Compound & Space group & Method & Magnetization M [μ_B/atom] \\
\hline
Ga2BeGeP4 & I-42m, tetragonal & r2SCAN+rVV10 & 0.00 \\